Computed values

The H_i defect in cubic GaAs ([defect] = 1×10²⁰ cm⁻³, q = +1, ignoring scattering from mobile carriers) was studied in PBEsol (partly with r2SCAN force constants) + T-matrix and Boltzmann transport (remark: the same calculation in r2SCAN missed its lab check on dopants that give free carriers; the defect's scattering is probably a little low; from a small supercell, whose images affect the defect strongly; rough, as an atom is too loosely held to be harmonic), where its lattice thermal conductivity reduction at 300 K equals 43 % and its added lattice thermal resistivity Δ(1/κL) at 300 K equals 21 m K/kW.
NO/freestanding 1L-MoS2 with V_S in the top S plane at a concentration of 1 per 16 sites of that plane (associative (non-dissociative) adsorption at 0.72 nm⁻²) was studied in r2SCAN+rVV10 (remark: not checked against measurements), where its ΔE_ads (negative means binding) equals -2.69 eV.
A Br atom (bonded to 3 Co of the surface) of reacted HBr (split into Br (on Co) and H (on Co)) on clean (0001) surface of cobalt (surface coverage 1.19 nm⁻²) was studied in r2SCAN ΔSCF on r2SCAN+rVV10 geometries (remark: other products may be lower), where its binding energy of the Br 3d5/2 photoemission line (zero at the Fermi level, calibrated using one measured line) equals 69.02 eV.
gaseous BOI⁻ (doublet, anion of: iodooxoboron) was studied in ωB97X-D3(BJ), where its vibrational wavenumber in the harmonic approximation (mode 1 out of 3, lowest first) equals 146 cm^-1, its vibrational wavenumber in the harmonic approximation (mode 2 out of 3, lowest first) equals 385 cm^-1 and its vibrational wavenumber in the harmonic approximation (mode 3 out of 3, lowest first) equals 1769 cm^-1.
Within rev-vdW-DF2//r2SCAN+rVV10, the reaction MoO2Cl2 → MoO2Cl* + Cl* at a full inhibitor layer of hexafluoroacetylacetone (enol) (bound by Hhfac → C5HO2F6* + ½ H2; 2.8 per nm²) on bare TiN(100) (1.78 nm² cell) (remark: not checked against measurements) is found to have a ΔE, separated reactants → adsorbed products of 0.62 eV.
Within HISS, the Be_i defect in diamond cubic Si (μ_tot(q = +1) = 1 μB, μ_tot(q = 0) = 0 μB, q = 0 in a metastable atomic configuration) (remark: such barriers missed their lab check, and real ones can be far lower) is found to have a Marcus barrier for electron capture in charge state +1 of 0.14 eV.
the gas-phase silylation NbCl5 + SiHCl3 → Nb(SiCl3)Cl4 + HCl was studied in transition-state theory with Eckart tunneling on PBE0-D3(BJ)//ωB97X-D3(BJ) (remark: not checked against measurements), where its log10 rate constant (cm3 molecule-1 s-1, 100 °C, high-P limit) equals -31.1, its log10 rate constant (cm3 molecule-1 s-1, 200 °C, high-P limit) equals -27.7, its log10 rate constant (cm3 molecule-1 s-1, 300 °C, high-P limit) equals -25.5 and its log10 rate constant (cm3 molecule-1 s-1, 400 °C, high-P limit) equals -23.9.
Within PBEsol + dilute-defect thermodynamics with r2SCAN vibrations, the Va_Si defect in Ni2Si [Pnma] (remark: the same calculation in r2SCAN missed its lab check on diffusion in compounds) is found to have a log10 of the equilibrium defect site fraction (per lattice site) at 400 °C, on-stoichiometry of -9.5, a log₁₀ of the thermal-equilibrium defect concentration per lattice site at 400 °C for an 0.2 at.% Ni excess of -6.3 and a log₁₀ of the thermal-equilibrium defect concentration per lattice site at 400 °C for an 0.2 at.% Si excess of -18.2.
Within PBEsol on r2SCAN+rVV10 geometries, a free-standing (011) film of 8 cation layers cut from polar orthorhombic (Pca21) HfO2 (polar axis c, with 1 × (F⁻ added on the positive face and H⁺ added on the negative face) per 37 Å² cell) (remark: not checked against measurements) is found to have a surface energy per unit area (mean of both faces, relative to the crystal and free HF at 0 K) of 1.03 J/m^2, an energy measured from the monoclinic (P21/c) bulk and a reservoir of free HF at 0 K of 357.4 meV per cation and an energy of the parent bulk crystal relative to the bulk monoclinic (P21/c) phase of 60.0 meV per cation.
Within r2SCAN+rVV10, the band of the antisymmetric In-C stretch of CH3 bonded to In (one mode per cell) at the reacting site after the step O-H* + InMe3 → O-InMe2* + CH4 on alpha-cristobalite SiO2 (101) surface carrying 4.9 × 10¹⁴ single silanols/cm² (1.6 nm² supercell) (remark: the product may have lower forms) is found to have a d_avg of the bonds involved in the stretching mode of 2.139 Å and a Cartesian interatomic force constant along the bond of 10.4 eV/Å².
Within HSE06 on r2SCAN geometries, an O atom (bonded to 3 In and 1 Zn at 1.98 to 2.34 Å) in amorphous In-Zn mixed oxide with a molar In-to-Zn ratio of 2:1 (pristine structure from quench run 2) (remark: such values missed their lab check; a learned potential made the glass) is found to have a NQCC C_Q for ¹⁷O of -1.81 MHz.
a slab model of the orthorhombic Pbcn Hf0.5Zr0.5O2 (101) surface (free-standing, 8 cation layers) (4.9 x 5.7 x 5.2 Å reference cell for hkl, interleaved Hf and Zr planes, uncovered surfaces) was studied in HSE06 on r2SCAN+rVV10 geometries (remark: not checked against measurements; it may have no barrier to the lower form; only metastable; the k-mesh can miss a band edge), where its surface ionization potential on the side where the vacuum level lies higher equals 7.51 eV, its depth of the valence band maximum below the lower of the two surface vacuum levels equals 6.52 eV, its higher-vacuum-level-side electron affinity equals 2.91 eV, its EA (lower-vacuum-level face) equals 1.92 eV and its calculated energy band gap (counting any surface states) equals 4.59 eV.